Calculated properties

We ran r2SCAN on Ga_{Au} in Sr3Au2 in R-3 (1 in 12) and found that its a is 9.694 angstrom, its c-axis lattice parameter is 18.48 angstrom, its mean distance between the dopant and its 9 nearest neighbours is 3.312 angstrom and its change in cell volume per atom is 0.482 %.

We ran HSE06 on SnGe3Se3S in Amm2 and found that its a is 4.026 angstrom, its b is 8.059 angstrom, its c-axis lattice parameter is 11.48 angstrom, its density ρ is 5.398 g cm⁻³, its mean nearest-neighbour distance is 2.587 angstrom and its average bond length from S to its 6 closest atoms is 2.836 angstrom.